Computed values

DFT-r2SCAN gives BaHfSnTe5 in Pm a V/N of 36.9 Å^3/atom.
DFT-r2SCAN gives NbWCo4 in F-43m a heat of formation of 0.02 eV atom⁻¹.
DFT-r2SCAN gives VMn2 in P-3m1 a maximum on-site magnetic moment of 3.40 μ_B, a magnetic polarization J of 0.00 T and an abs((N_↑ − N_↓)/(N_↑ + N_↓)) at EF of 0.00 %.
r²SCAN+U predicts that NiAl3O6 in P1 has a crystal density of 4.51 g/cm³ and a ΔE vs. competing phases of 56 meV/atom.